Simulation summary

Q: What does DFT (r2SCAN) give for Be2TeO (#8)?
A: The mean O–neighbor distance (4 nearest neighbors) is 1.739 angstrom and the mean Te–neighbor distance (4 nearest neighbors) is 2.492 angstrom.

Q: What does DFT (r2SCAN) give for ordered Mg0.5Zn0.5O (#8)?
A: The mean O–neighbor distance (4 nearest neighbors) is 1.972 angstrom.